compound & symmetry & method & intrinsic coercive field [MV/cm] \\
\hline
bismuth selenobromide & Pnma & a symmetry test for polarity (on r2SCAN+D4's structure) & 0.0 \\